Calculated properties

crystal	space group	theory	mean atomic volume [Å³ per atom]
LuNi2B2C	I4/mmm, no. 139	r²SCAN0	10.3